Simulation summary

SiO2, recoiling Si atom, α-quartz structure, bonded to 4 O, 180-atom cell at 0 K, kicked along [0.27 -1 0.73 -0.64], 49° from pointing at a bonded neighbour, on a line that passes 1.2 Å from the O atom 3.3 Å ahead by r2SCAN molecular dynamics (remark: this method missed its lab check in oxides) => displacement threshold Td for residual damage of any type 34.2 eV
InGaZnO4, knocked-on oxygen atom, layered, Ga/Zn-ordered structure, axes b < a < c, bonded to 2 Ga and 2 Zn, 182-atom cell at 0 K, kicked along [0.39 -1 -0.17], 62° from pointing at a bonded neighbour, on a line that passes 0.5 Å from the O atom 4.2 Å ahead by r2SCAN molecular dynamics (remark: this method missed its lab check in oxides; may be off, as a trajectory didn't conserve energy well; may depend on the k-points and the cell's size) => displacement threshold Td for residual damage of any type 13.7 eV, TDE for Frenkel pair production (PKA or any other atom) 13.7 eV